## Pd2PtSn (space group P4/mmm, No. 123), under biaxial strain of -1.5% in the (001) plane
DFT-PBEsol results
remark: doubtful: the average over energy may be far from the value at the Fermi level itself, and can even change the other way
electronic density of states near the Fermi level (within about 0.2 eV): 0.302 states/eV per atom

## TaPdCu (space group P-6m2, No. 187)
DFT (r2SCAN) results
electronic density of states near the Fermi level (within about 0.2 eV): 0.684 states/eV per atom
average vF: 4.834 10⁵ m/s
direction-averaged ωp: 5.950 eV
Drude plasma frequency for light polarized in the basal plane: 5.523 eV
intraband plasma frequency ωp (E ∥ c): 6.724 eV
product of resistivity and electron mean free path, averaged over directions: 8.134 10⁻¹⁶ Ω m²

## Mg3Y2Mn (space group P4/mmm, No. 123)
rMS-RPBEl results
remark: doubtful: it relaxed to a cell whose proportions differ from the given one's by over 8%
electronic density of states near the Fermi level (within about 0.2 eV): 0.894 states/eV per atom
spin polarisation near the Fermi level: -22.73 %
maximum atom-resolved spin moment: 4.110 μB

## Pt5Ni (space group P4/mmm, No. 123)
hybrid DFT (HSE06) results
electronic density of states near the Fermi level (within about 0.2 eV): 0.547 states/eV per atom
spin polarisation near the Fermi level: -44.45 %
maximum atom-resolved spin moment: 1.336 μB